Simulation summary

Task: estimate the HSE06 ΔSCF on r2SCAN geometries result for the Sc-F pair (Sc<sub>Si</sub>–F<sub>i</sub>) in 4H-silicon carbide [P6<sub>3</sub>mc, #186] (4H polytype, charge -2, on the Si site with 4 C at 1.88 to 1.89 Å, atom: Sc with 4 C at 2.13 to 2.18 Å and 1 F at 2.21 Å, part of the defect) (remark: such values missed their lab check, which had only other elements).
Answer: Sc 2p core-level shift with respect to Sc_Si in the -1 charge state -0.37 eV

Task: estimate the r2SCAN+rVV10 result for polar orthorhombic (Pca21) HfO2 with In on 6.25% of the cation sites and compensating vacancies on 1.56% of the O sites ((001) film at +2% biaxial strain, one quasi-random Hf30In2O63 cell, uniform polarization reversal with oxygen crossing the cation planes, through Pbcm) (remark: this method missed its lab check; real films switch at far lower fields).
Answer: theoretical intrinsic coercivity from the steepest slope of the polarization-reversal path, forward 19.3 MV/cm and E<sub>c</sub> (intrinsic, max. path slope, backward) 17.0 MV/cm

Q: What does r2SCAN+rVV10 give for polar orthorhombic Hf<sub>0.5</sub>Zr<sub>0.5</sub>O<sub>2</sub> (space group 29) with cation-site Ca at 6.25% and compensating O vacancies on 3.12% of the O sublattice (ε<sub>xx</sub> = ε<sub>yy</sub> = -2% referred to the polar phase's (001) plane, this phase's own lowest-energy orientation, one SQS realization, Hf<sub>15</sub>Zr<sub>15</sub>Ca<sub>2</sub>O<sub>62</sub>)?
A: The cell volume per cation is 33.65 Å³ and the mean in-plane stress (tensile positive) is -1.8 GPa.

Task: estimate the r2SCAN result for an NbOI2-type monolayer of NbOClBr (Cl and Br on alternate bridges, with the metals paired across Cl) (relaxed from a polar start) (remark: not checked against measurements).
Answer: metal-oxygen chain-axis lattice constant 3.883 Å, lattice parameter along the halogen-bridged axis 6.907 Å, vertical centre-to-centre distance between the highest and lowest atoms 3.90 Å, metal dimerization d<sub>long</sub> − d<sub>short</sub> across the halogen bridges 1.030 Å, 2D polarization (in-plane) 150 pC/m and mean effective charge of a metal cation over its polar off-centre shift 9.6 e

Task: estimate the result of a mean-field microkinetic model on r2SCAN+rVV10//rev-vdW-DF2 (worse than guessing on published processes) for thermal ALD of TiSi2 on Si/Ti-terminated C54-TiSi2(131) (axes a < b < c) from Ti(C6H6)2, then SiH2Cl2 (doses: 10 Pa for 2 s then 100 Pa for 10 s, with 5 s purges) (remark: this model missed its lab check; the model has no sink for the precursor's carbon, so any that stays limits growth; saturation is unsure, as dense layers rebuild the surface; no growth of TiSi2, with solid SiC favoured; that may be false, as this functional puts deposition too far uphill).
Answer: net Si GPC at 400 °C 0.00 atoms/nm² and net Ti GPC at 400 °C 0.00 atoms/nm²

Q: What does r2SCAN+rVV10 give for a bilayer of SnSSe (S-Sn-Se from the bottom) in AbC BaC stacking (atomic planes listed from the bottom, A/B/C for anions and a/b/c for cations) (remark: not checked against measurements)?
A: The valence band edge position E<sub>V</sub> relative to E<sub>vac</sub> above the slab (at 0.04 of the path from Γ to M) is -6.158 eV, the contribution of layer 1 from the bottom to the valence band maximum is 99 %, the contribution of layer 2 from the bottom to the valence band maximum is 1 %, the CBM at M vs. vacuum (top surface) is -5.077 eV, the share of the CBM partial charge density in layer 1 from the bottom is 18 % and the share of the CBM partial charge density in layer 2 from the bottom is 82 %.

Q: What does r2SCAN ΔSCF on r2SCAN+rVV10 geometries give for a surface Ru atom (bonded to 6 Al and 4 Ru, and to Ru of the adsorbate; 0.1 Å above the adsorbate-free surface's top heavy atom) beside intact adsorbed RuCp2 on pristine RuAl(110) (coverage = 1.00/nm2) (remark: its lab check passed, but had no case like this; partly dissociated, with a bond stretched by over 18%; at best metastable, as a reacted form is lower)?
A: The Ru 3d5/2 chemical shift referenced to the substrate's own Ru 3d5/2 line is -0.11 eV, the initial-state contribution to the Ru 3d5/2 core-level shift relative to the substrate peak is -0.02 eV and the final-state relaxation term in BE(Ru 3d5/2) − BE(substrate Ru 3d5/2) is -0.09 eV.

Q: What does HSE06 on r2SCAN geometries give for an O atom (bonded to 2 Ga and 1 Zn; 3.36 Å from the defect) at interstitial H (charge -1; as a hydroxyl; nearest metals Ga at 2.4 Å, Ga at 2.5 Å, Ga at 2.6 Å, Ga at 2.6 Å and Ga at 2.9 Å) in gallium zinc oxide (amorphous, 5 Ga per 1 Zn) (remark: such values missed their lab check; a learned potential made the glass; metals trap two of the electrons; includes a lasting rearrangement of the glass)?
A: The ¹⁷O NMR quadrupolar coupling parameter C_Q is 4.97 MHz.

Task: estimate the r2SCAN result for an In atom (bonded to 6 O; 3.74 Å from the defect) at an O vacancy holding one H (charge -1; as H on metal; the missing O was bonded to 4 In; nearest metals In at 1.7 Å, In at 1.9 Å, In at 2.6 Å, In at 2.6 Å and In at 4.0 Å) in a-InGaZnO (In:Ga:Zn = 10:1:1) (remark: such values missed their lab check, which had only other elements; a learned potential made the glass; it may ionize in a larger cell; metals trap two of the electrons, and in HSE06 such forms are almost never as stable as charge +1).
Answer: C_Q (e²qQ/h) of ¹¹⁵In 162 MHz and electric field gradient asymmetry parameter 0.79

Task: estimate the PBEsol on r2SCAN geometries result for an extra Rh atom in amorphous TiO2 (charge +1, Fermi level at mid-gap, mean over cells' lowest sites) (remark: not checked against measurements; a learned potential made the glass).
Answer: formation energy in the Rh-rich limit (bulk Rh reference) 0.57 eV and solution energy relative to a free rhodium atom -6.10 eV

Q: What does HSE06 give for Al on In's site with added F near the interface of amorphous HfO2 on amorphous In2O3 (0.3 Å into the amorphous In2O3 from interface 1) (remark: one site in one model; the passivant doesn't stay bonded at the defect; not checked against measurements)?
A: The dissociation energy for release of a free F atom, E<sub>F</sub> at midgap of a-In<sub>2</sub>O<sub>3</sub> is 1.89 eV and the E<sub>b</sub>(F) at E<sub>F</sub> = E<sub>C</sub> of a-In<sub>2</sub>O<sub>3</sub> (vs. free F atom, E<sub>b</sub> > 0 means bound) is 2.90 eV.

Task: estimate the HSE06 result for Mo on Al's site in alpha-Al2O3 [R-3c] (charge 0, spin 3/2, about C3 symmetry, nucleus: Al with 6 O at 1.84 to 2.02 Å, 2.7 Å from the atom with the most spin) (remark: the isotropic part lacks core polarization).
Answer: smallest-magnitude principal value of the ²⁷Al hyperfine tensor -0.85 MHz, intermediate-magnitude principal component of A(²⁷Al) -3.01 MHz and largest-magnitude principal component of A(²⁷Al) -3.01 MHz

Task: estimate the rev-vdW-DF2 result for bond cleavage in adsorbed SiBr<sub>2</sub>I<sub>2</sub> yielding SiBrI<sub>2</sub>* + Br* on the Mo/Si termination of tetragonal MoSi<sub>2</sub>(110) (remark: not checked against measurements).
Answer: energy of reaction with all species adsorbed separately -0.79 eV

Task: estimate the r2SCAN molecular dynamics result for one impact of a neutral 5 eV Cl atom on rearranged form of bare β-Si3N4(0001) (incident along the normal, on a line that passes 1.78 Å from N 0.8 Å below the top and 0.46 Å from Si 1.9 Å below the top, slab at 0 K, depths below the host's highest atom, negative above it) (remark: the total energy wasn't well conserved; one trajectory, not a mean).
Answer: projectile kinetic energy E<sub>k</sub> at time 1.3 fs 5.36 eV, projectile kinetic energy E<sub>k</sub> at time 12.9 fs 5.62 eV, projectile kinetic energy E<sub>k</sub> at time 24.1 fs 5.77 eV, projectile kinetic energy E<sub>k</sub> at time 35.8 fs 4.30 eV, projectile kinetic energy E<sub>k</sub> at time 47.1 fs 0.86 eV and projectile kinetic energy E<sub>k</sub> at time 61.1 fs 1.07 eV

Q: What does CCSD(T)//ωB97X-D3(BJ) give for the gas-phase dissociation Mo(EtCp)H2 → MoH2 + EtCp (remark: not checked against measurements)?
A: The 0 K bond dissociation energy is 3.62 eV.

Task: estimate the PBEsol result for the band of the rock of CH2 bonded to C and N (mixed with the rock of CH3 bonded to C; one mode per cell) at the reacting site before the step O-Hf(NEtMe)(OH)2* + H2O → O-Hf(OH)3* + HNEtMe (earlier: Hf(NEtMe)4 binds at O-H and loses NEtMe as HNEtMe, then H2O replaces the grafted group's NEtMe with OH, releasing HNEtMe (twice)) on hydroxylated (101) face of α-cristobalite SiO<sub>2</sub> with 4.9 OH nm⁻² present as single silanols (cell area 1.6 nm²) (remark: not checked against measurements; rough, from few k-points).
Answer: in-plane IR intensity per cell (x + y) 4.7 km/mol

Task: estimate the DD-PBE0 on HSE06 geometries result for the C-Hf pair (C<sub>O</sub>–Hf<sub>Zr</sub>) in monoclinic zirconium dioxide [P2<sub>1</sub>/c, #14] (charge -1, spin 1/2, on the O site with 4 Zr at a mean 2.21 Å, about C1 symmetry, nucleus: Zr with 6 O at 2.05 to 2.31 Å and 1 C at 2.27 Å, 2.27 Å from the atom with the most spin) (remark: this charge is never the stable one; the isotropic part is numerically unsure by about 3 MHz; the isotropic part lacks core polarization).
Answer: ⁹¹Zr Fermi contact term A<sub>iso</sub> -83.4 MHz

Q: What does r2SCAN+rVV10 with HSE06 band edges give for interstitial C in γ-InSe [R3m] (with the pure elements as reservoirs) (remark: a lower state may be missing; not checked against measurements)?
A: The defect charge state q (E<sub>F</sub> at midgap) is -1 e.

Q: What does PBE0-D3(BJ)//ωB97X-D3(BJ) give for the reactant complex of the gas-phase abstraction Rh(Me-amd)(CO)2 + Cl → Rh(CH3NC(CH2)NCH3)(CO)2 + HCl (doublet; Me-amd: N,N'-dimethylacetamidinate) (remark: not checked against measurements)?
A: The enthalpy relative to the separated reactants at 298 K is -177.3 kJ mol⁻¹.

Task: estimate the detailed balance with unit sticking on r2SCAN+rVV10//rev-vdW-DF2 result for BH<sub>2</sub>N(C(CH<sub>3</sub>)(NCH<sub>3</sub>))(CH<sub>3</sub>) on Ni(111) (remark: the same calculation in rev-vdW-DF2 missed its lab check on binding energies; a lower, chelated state may have been missed).
Answer: log10 of the thermal desorption rate constant k<sub>des</sub> in s⁻¹ at 400 °C -1.5

Q: What does r2SCAN give for a Zn atom (neighbours O at 2.07, 2.10, 2.10 and 2.27 Å; H at 1.66 Å; nearest metal Ga at 3.04 Å; 1.66 Å from the defect) at interstitial H (charge -1; as H on metal; nearest metals Zn at 1.7 Å, Zn at 1.7 Å, Ga at 3.1 Å, Ga at 3.2 Å and Ga at 3.4 Å) in gallium zinc oxide (amorphous, 1 Ga per 1 Zn) (remark: such values missed their lab check; a learned potential made the glass; usually not the lowest form at this charge)?
A: The ⁶⁷Zn quadrupole coupling constant (C_Q) is -12.5 MHz and the electric field gradient asymmetry parameter is 0.40.

Task: estimate the PBEsol on r2SCAN geometries result for In migration by the interstitial mechanism in Ta5N6 [P63/mcm] (remark: not checked against measurements; a lower path may be missing; may be a little too low, as the path may rely on the cell's periodic images).
Answer: barrier to long-range 3D migration 6.46 eV, solution energy at the highest saddle point, relative to bulk In 11.24 eV and interstitial migration energy E<sub>m</sub> along a path that never takes a substitutional site 14.35 eV

Task: estimate the PBEsol on rescaled r2SCAN geometries result for a free-standing (101) slab, 2 nm thick, of tetragonal zirconium trialuminide [I4/mmm, #139] (D0_23 structure, 41-layer slab, both surfaces Al-terminated, cut plane 0.49 Å above the next Al layer, T = 300 K, current along [010]) (remark: not checked against measurements).
Answer: ballistic conductance per unit width at E − E<sub>F</sub> = -0.2 eV 9.15 G₀/nm, ballistic conductance per unit width at E − E<sub>F</sub> = -0.1 eV 10.1 G₀/nm, ballistic conductance per unit width at E − E<sub>F</sub> = +0.1 eV 8.75 G₀/nm and ballistic conductance per unit width at E − E<sub>F</sub> = +0.2 eV 8.17 G₀/nm

Task: estimate the r2SCAN on r2SCAN+rVV10 geometries result for an O atom (in CHO2; bonded to C, and to Ga of the surface; accepting an H bond from O) of reacted HCOOH (split into CHO2 (on Ga) and H (on O)) on hydroxylated β-Ga<sub>2</sub>O<sub>3</sub>(010) surface with 5.8 terminal and 5.8 bridging OH groups per nm² (coverage = 0.73/nm2) (remark: other products may be lower).
Answer: Bader charge on O in the ground state -1.26 e, Bader charge of O with the core hole (hole charge included) -0.74 e and gain in QTAIM electron population of the adsorbate due to the core hole (exaggerates the charge transfer) 0.22

Task: estimate the HSE06 result for a Hf-for-Al substitution (Hf<sub>Al</sub>) in rhombohedral LAO (global-minimum configuration found for each charge state) (remark: rough, as the host's stress is far from linear; not checked against measurements).
Answer: min eig(P<sub>ij</sub>), elastic dipole tensor, q = +1, E<sub>F</sub> − E<sub>VBM</sub> = 0 (positive for expansion) 18.7 eV, elastic dipole tensor, middle principal component, q = +1, E<sub>F</sub> at VBM, positive if the defect expands the lattice 20.7 eV and highest elastic dipole principal value for the defect with charge +1, Fermi level at the top of the valence band (expansion positive) 20.7 eV

Task: estimate the harmonic transition-state theory on rev-vdW-DF2 result for the reaction Ni(acac)2* → Ni(acac)* + acac* on Al/Ni-terminated NiAl(110) precovered with 7.3 CH3 per nm² (1.64 nm² cell, acac: acetylacetonate) (remark: this method missed its lab check on clean surfaces' barriers; the layer rearranges into a higher form than its reference, and a lower one may exist; getting through the layer probably has a higher barrier; DFT didn't follow the whole path; may be too fast, as any rise to the separated fragments isn't counted).
Answer: log10(k<sub>1</sub>/s⁻¹), forward step, T = 200 °C 9.0, log10(k<sub>1</sub>/s⁻¹), forward step, T = 300 °C 9.7, log10(k<sub>1</sub>/s⁻¹), forward step, T = 400 °C 10.1 and log10 of the reactive sticking probability at 300 °C, assuming no blocking by the layer -1.6

Task: estimate the rev-vdW-DF2//r2SCAN+rVV10 result for the reaction Al(tfac)2* + F* → AlF(tfac)2(g) (tfac = trifluoroacetylacetonate) at the added Al atom (originally bonded to 5 F) on α-AlF3(01-12) with one added AlF3 unit (1.92 nm² cell) (remark: not checked against measurements).
Answer: desorption energy of the volatile etch product 3.20 eV

Task: estimate the CCSD(T)//ωB97X-D3(BJ) (ωB97X-V for some structures) result for the gas-phase addition WOF4 + Si2H6 → W(SiH3O)(SiH3)F4 (remark: not checked against measurements; its basis overbinds saddles with such heavy atoms, so the barrier is probably too low).
Answer: activation enthalpy at 298 K relative to the separated reactants on the singlet surface 167.6 kJ mol⁻¹

Q: What does PBEsol give for perovskite PbTiO3 ((111) film at +2% biaxial strain, space group Cm, pseudocubic axes a ≤ b ≤ c, single domain at 0 K and fixed strain) (remark: the same calculation in r2SCAN+rVV10 missed its lab check; the cell is polar, so this may be a frozen ferroelectric's response)?
A: The effective out-of-plane k value over ±1 MV/cm is 143, the induced out-of-plane polarisation at a field of 1 MV/cm, in the stiffer sense is 11.84 μC cm⁻² and the energy-storage density W at 1 MV/cm normal to the film in the stiffer sense is 5.78 J/cm³.

Task: estimate the HISS result for Sn on In's site near the interface of amorphous HfO2 on amorphous In3GaZn2O8 (2.4 Å into the amorphous In3GaZn2O8 from interface 2, at a site bonded to 6 O) (remark: one site in one model; shallow levels aren't counted).
Answer: charge state stable throughout the band gap of amorphous In<sub>3</sub>GaZn<sub>2</sub>O<sub>8</sub> 1 e

Q: What does ωB97M-V/SMD//B3LYP-D4 give for the second transition state in the aqueous cleavage of the Si-O bond of Si(OH)3-OH by H2PO4⁻ (3 further explicit waters, etchant at 1 mol/L, associative path; at this point: 2 H transfers)?
A: The WBI(Si–O_leaving) is 0.67, the intrinsic atomic orbital partial charge on the central silicon atom is 1.88 e and the IAO partial charge of the leaving oxygen atom is -0.89 e.

Task: estimate the r2SCAN result for a free-standing (100) slab, 0.75 nm thick, of cubic OsAl [Pm-3m, #221] (conduction along [010] at 300 K, decomposed by atomic-sphere projection, 5 layers of atoms, each face ending in aluminum).
Answer: layer-resolved ballistic conductance fraction (layer 1 from the top, Al plane) 3.4 %, layer-resolved ballistic conductance fraction (layer 2 from the top, Os plane) 46.0 % and layer-resolved ballistic conductance fraction (layer 3 from the top, Al plane) 1.1 %